1. B19 NbPt, +1.6% uniaxial deformation along [001], cell otherwise fixed: r²SCAN calculated band gap 0.00 eV [experiment: unstrained NbPt (phase not stated): band gap = 0 eV (a metal, no gap)]